Q: What does DFT-HSE06 give for Co4MnNi3B4 [Amm2]?
A: The density of states within about 0.4 eV of the Fermi energy is 0.214 states/eV per atom, the spin polarization around the Fermi energy is -20.94 %, the maximum local spin moment is 3.622 Bohr magnetons and the mixing energy relative to CoNiB and CoMnB in the Fmmm structure is -54.09 meV per atom.

Task: estimate the rVV10 result for 4H-tin(IV) sulfide [P63mc] (under +2.25% shear between [1-100] and [11-20]).
Answer: strain energy per atom 1.538 meV per atom and τ 0.926 GPa

Q: What does DFT-PBEsol give for Zr2VCN [C2]?
A: The density of states within about 0.2 eV of the Fermi energy is 0.466 states/eV per atom, the isotropic shear modulus μ (Hill approximation) is 121.1 GPa, the VRH Young's modulus is 306.9 GPa, the Poisson's ratio νH in the Hill approximation is 0.267, the aggregate compressional wave velocity VP is 7.558 km/s and the isotropic aggregate VS is 4.260 km/s.

Q: What does DFT-r2SCAN give for Ni7Ge [Fm-3m] (+2.4% biaxial strain parallel to (001))?
A: The softest optical mode frequency at q = 0 (negative if unstable) is 108.3 cm⁻¹.

Task: estimate the DFT-PBEsol result for SiN2 [Pa-3] (+1% uniaxial strain along [111]).
Answer: softest optical mode frequency at q = 0 (negative if unstable) 399.6 cm⁻¹, average ε∞ 5.610, long-wavelength index of refraction (isotropic average) 2.369 and birefringence (ne − no) 0.015

Task: estimate the DFT-HSE06 result for Ta4CoP [I422].
Answer: theoretical Eg 0.0 eV

Q: What does GLLB-SC give for Ca2TeCl2 [P-3m1] (remark: doubtful)?
A: The directional harmonic mean hole mass ⟨1/mh*⟩⁻¹ is 0.693 m_e.

Task: estimate the DFT-PBEsol result for ordered Zr0.5Ti0.5Si [Pmc21].
Answer: isotropic aggregate VS 4.406 km/s and elastic-constant Debye temperature TD 576.8 K